Computed values

| Crystal | Space group | Case | Method | Remark | Substitution energy [eV] |
|---|---|---|---|---|---|
| cubic perovskite BaNbO3 | Pm-3m | Na substituting for Nb (Na_Nb), 1 in every 8 substituted | HSE06 | doubtful: it includes the strain energy of another functional's geometry | -0.35 |
| tetragonal Pd5AgP | P4/mmm | Cd substituting for Ag (Cd_Ag), 1 in every 4 substituted | rMS-RPBEl | doubtful: it includes the strain energy of another functional's geometry | -1.05 |
| 15R-silicon carbide | - | Se substituting for Si (Se_Si) (site 3 of 5), 1 in every 35 substituted | r²SCAN+D4 | - | 6.56 |
| orthorhombic ordered PbS0.875Se0.125 | Cmmm | P substituting for S (P_S) (site 2 of 3), 1 in every 14 substituted | LDA | - | 1.71 |